Simulation summary

Q: What does r2SCAN give for Y2PtCu (Pmc21)?
A: The total DOS at the Fermi energy calculated with SOC is 0.60 per eV per atom and the E_coh (SOC) is 5.12 eV per atom.

Task: estimate the r2SCAN+rVV10 result for TiAt2Br (Amm2, No. 38).
Answer: energy offset between the first and second valence bands 0.86 eV